When the gas-phase dissociative electron attachment e⁻ + YH(OEt)2 → YH(OEt) + OEt⁻ is calculated with ωB97M-V//ωB97X-D3(BJ) (remark: not checked against measurements), the 0 K thermochemical threshold energy is 3.37 eV.
We ran CCSD(T)//ωB97X-D3(BJ) on the gas-phase dissociative ionization e⁻ + InH2Cl → InH2 + Cl⁺ + 2 e⁻ (remark: not checked against measurements) and found that its 0 K thermochemical threshold energy is 17.09 eV.
When the gas-phase dissociative electron attachment e⁻ + LaH(NHMe)2 → La(NHMe)2⁻ + H is calculated with B2GP-PLYP-D3(BJ)//ωB97X-D3(BJ) (remark: not checked against measurements), the 0 K thermochemical threshold energy is 2.16 eV.
When the gas-phase dissociative ionization e⁻ + RhCp(CO) → RhCp + CO⁺ + 2 e⁻ is calculated with CCSD(T)//ωB97X-D3(BJ) (remark: not checked against measurements; some of this molecule's thresholds have a large triples correction; a ground state's spin is unsure), the 0 K thermochemical threshold energy is 16.05 eV.
When the gas-phase dissociative electron attachment e⁻ + SrBr → Sr + Br⁻ is calculated with ωB97M-V//ωB97X-D3(BJ) (remark: not checked against measurements), the 0 K thermochemical threshold energy is 0.24 eV.
We ran CCSD(T)//ωB97X-D3(BJ) on the gas-phase dissociative electron attachment e⁻ + SiH(OEt)2 → SiH(OEt)⁻ + OEt (remark: not checked against measurements; a structure keeps a stray imaginary mode) and found that its 0 K thermochemical threshold energy is 2.98 eV.
We ran PBE0-D3(BJ)//ωB97X-D3(BJ) on the gas-phase dissociative ionization e⁻ + CH2NHMe → MeN=CH2 + H⁺ + 2 e⁻ (parent molecule: methylaminomethyl radical) (remark: not checked against measurements) and found that its 0 K thermochemical threshold energy is 15.25 eV.
When the gas-phase dissociative electron attachment e⁻ + OPh → Ph + O⁻ (parent molecule: phenoxyl radical) is calculated with B2GP-PLYP-D3(BJ)//ωB97X-D3(BJ) (remark: not checked against measurements; spin-contaminated), the 0 K thermochemical threshold energy is 3.83 eV.
We ran PBE0-D3(BJ)//ωB97X-D3(BJ) on the gas-phase dissociative ionization e⁻ + ZnMe2(OMe2) → ZnMe(OMe2)⁺ + CH3 + 2 e⁻ (remark: not checked against measurements) and found that its 0 K thermochemical threshold energy is 8.31 eV.
We ran B2GP-PLYP-D3(BJ)//ωB97X-D3(BJ) on the gas-phase dissociative ionization e⁻ + Al(tBu)Cl2 → Al(tBu)Cl + Cl⁺ + 2 e⁻ (remark: not checked against measurements) and found that its 0 K thermochemical threshold energy is 17.88 eV.
We ran B2GP-PLYP-D3(BJ)//ωB97X-D3(BJ) on the gas-phase dissociative ionization e⁻ + ZrCpH3 → ZrH3 + Cp⁺ + 2 e⁻ (remark: not checked against measurements) and found that its 0 K thermochemical threshold energy is 13.04 eV.
When electron-impact cracking of SbCl2(NCO) gas to SbCl(NCO)⁺ + Cl + 2e⁻ is calculated with PBE0-D3(BJ)//ωB97X-D3(BJ) (remark: not checked against measurements), the 0 K thermochemical threshold energy is 11.52 eV.
We ran PBE0-D3(BJ)//ωB97X-D3(BJ) on the gas-phase dissociative electron attachment e⁻ + ZnEt(OH) → ZnEt + OH⁻ (remark: not checked against measurements) and found that its 0 K thermochemical threshold energy is 2.57 eV.
We ran CCSD(T)//ωB97X-D3(BJ) on the gas-phase dissociative ionization e⁻ + CuF(NH2) → CuF⁺ + NH2 + 2 e⁻ (remark: not checked against measurements) and found that its 0 K thermochemical threshold energy is 13.10 eV.
When the gas-phase dissociative ionization e⁻ + GaMe3(NCMe) → GaMe2(NCMe)⁺ + CH3 + 2 e⁻ (NCMe: acetonitrile) is calculated with B2GP-PLYP-D3(BJ)//ωB97X-D3(BJ) (remark: not checked against measurements), the 0 K thermochemical threshold energy is 7.89 eV.
We ran PBE0-D3(BJ)//ωB97X-D3(BJ) on I atom elimination from AsI2 upon gas-phase electron capture to leave the AsI⁻ anion (remark: not checked against measurements) and found that its 0 K thermochemical threshold energy is 0.63 eV.
We ran B2GP-PLYP-D3(BJ)//ωB97X-D3(BJ) on the gas-phase dissociative electron attachment e⁻ + GeMe2Br → GeMeBr + CH3⁻ (remark: not checked against measurements) and found that its 0 K thermochemical threshold energy is 1.75 eV.
When the dipolar dissociation (DD) channel e⁻ + BH2(CF3) → H⁻ + [BH(CF3)]⁺ + e⁻ (gas phase) is calculated with CCSD(T)//ωB97X-D3(BJ) (remark: not checked against measurements), the 0 K thermochemical threshold energy is 12.71 eV.
We ran B2GP-PLYP-D3(BJ)//ωB97X-D3(BJ) on the gas-phase dissociative electron attachment e⁻ + AlMe(SH) → Al(SH) + CH3⁻ (remark: not checked against measurements) and found that its 0 K thermochemical threshold energy is 1.73 eV.
We ran ωB97M-V//ωB97X-D3(BJ) on the gas-phase dissociative ionization e⁻ + GeHMe2 → GeHMe + CH3⁺ + 2 e⁻ (remark: not checked against measurements) and found that its 0 K thermochemical threshold energy is 11.80 eV.
We ran ωB97M-V//ωB97X-D3(BJ) on the gas-phase electron-impact dissociative ionization HNiPr2 + e⁻ → H⁺ + NiPr2 + 2e⁻ (parent molecule: diisopropylamine) and found that its 0 K thermochemical threshold energy is 17.42 eV.
When the gas-phase dissociative ionization e⁻ + CuCp(NCMe) → Cu(NCMe)⁺ + Cp + 2 e⁻ (NCMe: acetonitrile) is calculated with ωB97M-V//ωB97X-D3(BJ) (remark: not checked against measurements), the 0 K thermochemical threshold energy is 8.81 eV.
We ran B2GP-PLYP-D3(BJ)//ωB97X-D3(BJ) on the gas-phase dissociative ionization e⁻ + RhCp(CO)(N2) → Rh(CO)(N2) + Cp⁺ + 2 e⁻ (remark: not checked against measurements) and found that its 0 K thermochemical threshold energy is 11.67 eV.
We ran r2SCAN-D4//ωB97X-D3(BJ) on the gas-phase dissociative electron attachment e⁻ + TiCl4(NCMe) → TiCl4⁻ + MeCN (NCMe: acetonitrile) (remark: not checked against measurements) and found that its 0 K thermochemical threshold energy is -2.06 eV.
We ran PBE0-D3(BJ)//ωB97X-D3(BJ) on the gas-phase dissociative electron attachment e⁻ + GaMe(NCO) → GaMe + NCO⁻ (remark: not checked against measurements) and found that its 0 K thermochemical threshold energy is -0.45 eV.
When the gas-phase dissociative electron attachment e⁻ + SiFClBrI → SiFClI⁻ + Br is calculated with B2GP-PLYP-D3(BJ)//ωB97X-D3(BJ) (remark: not checked against measurements), the 0 K thermochemical threshold energy is 0.95 eV.
When the gas-phase dissociative ionization e⁻ + SiH2(py) → SiH2 + pyridine⁺ + 2 e⁻ (py: pyridine) is calculated with ωB97M-V//ωB97X-D3(BJ) (remark: not checked against measurements), the 0 K thermochemical threshold energy is 10.36 eV.
We ran CCSD(T)//ωB97X-D3(BJ) on F atom elimination from Si(GeH3)F3 upon gas-phase electron capture to leave the Si(GeH3)F2⁻ anion (remark: not checked against measurements) and found that its 0 K thermochemical threshold energy is 4.77 eV.
We ran ωB97M-V//ωB97X-D3(BJ) on the dipolar dissociation (DD) channel e⁻ + GeH3F → F⁻ + [GeH3]⁺ + e⁻ (gas phase) (remark: not checked against measurements) and found that its 0 K thermochemical threshold energy is 9.88 eV.
We ran r2SCAN-D4//ωB97X-D3(BJ) on gas-phase dissociative attachment (e + GaH(AsH3) → AsH3 + GaH⁻) (remark: not checked against measurements) and found that its 0 K thermochemical threshold energy is -0.06 eV.
When electron-impact cracking of IrO2F2 gas to IrOF2⁺ + O + 2e⁻ is calculated with r2SCAN-D4//ωB97X-D3(BJ) (remark: not checked against measurements), the 0 K thermochemical threshold energy is 14.04 eV.
When the gas-phase dissociative electron attachment e⁻ + TeH(SiH3) → Te(SiH3)⁻ + H is calculated with ωB97M-V//ωB97X-D3(BJ) (remark: not checked against measurements), the 0 K thermochemical threshold energy is 0.36 eV.